FeCo3 intermetallic (space group #15) by MEAM (force field) → G_VRH 73.42 GPa, Young's modulus (Voigt–Reuss–Hill average) 196.2 GPa
LiCuPb intermetallic (space group #194), (11-20) surface plane, thickness t = 9.3 Å by DFT (r2SCAN) → calculated band gap E_g 0.0 eV